First-principles data

* GaAlTe2 (P-6m2): a fit to the RPA's screening (on r2SCAN's bands) range-separation parameter 1.14 Å⁻¹
* La2SiO4Te (Pbcm): a fit to the RPA's screening (on r2SCAN's bands) range-separation parameter 1.33 Å⁻¹